First-principles data

PBEsol on HSE06 geometries predicts that the Li_i–Ca_Ga complex in wurtzite GaN [P6_3mc] (charge +1, spin 1/2, about Cs symmetry, nucleus: Ga with 4 N at 1.92 to 1.96 Å, 1.96 Å from the atom with the most spin, mean of 2 alike) has a nuclear quadrupole coupling constant (NQCC) of gallium-69 of 17.3 MHz and a Voronoi atomic spin population ρ of -0.003 electrons.